| compound | symmetry | case | method | remark | isotropic part of the ¹³⁹La hyperfine tensor [MHz] | lanthanum-139 axial hyperfine parameter b (with A∥ = a + 2b) [MHz] |
|---|---|---|---|---|---|---|
| hexagonal La2O3 | P-3m1 | Ni on La's site, charge -1, spin 1, about C3v symmetry, nucleus: La with 7 O at 2.37 to 2.86 Å, 3.94 Å from the atom with the most spin, mean of 6 alike | DD-PBE0 on HSE06 geometries | hardly checked against measurements for such a metal; the isotropic part lacks core polarization | 2.68 | 0.44 |